Calculated properties

- a-Al2O3 with OH coverage of 7.2 nm⁻², surface Al atom (bonded to 5 O, and to F of the adsorbate; 1.9 Å below the adsorbate-free surface's top heavy atom) beside intact adsorbed TiF4, coverage 0.90 per nm²: PBEsol ΔSCF on r2SCAN+rVV10 geometries (remark: its lab check passed, but had no case like this; one small patch, and a learned potential made the glass; the surface is metastable, as it has a lower form; partly dissociated, with a bond stretched by over 18%; its calibration, in a metal, may not carry over; a bond of the surface opens) EB(Al 2p3/2) (adsorbate-free surface E_vac = 0, calibrated to one experimental line) 79.42 eV